InGaZnO4 in the amorphous phase, O atom (bonded to 1 In and 3 Zn; 3.25 Å from the defect) at interstitial H (charge -1; as H on metal; nearest metals Ga at 1.7 Å, Zn at 1.7 Å, Zn at 2.8 Å, Ga at 3.1 Å and Zn at 3.2 Å); r2SCAN meta-GGA (remark: not checked against measurements; a learned potential made the glass; usually not the lowest form at this charge; without the cell's charged background, about 0.2 eV higher per unit of positive charge; with the core hole its sign may differ); O 1s XPS binding energy shift (initial-state approximation) referenced to the mean of all O sites in the defect-free film -0.41 eV; initial-state O 1s core-level binding energy shift relative to the same atom in the defect-free structure 0.26 eV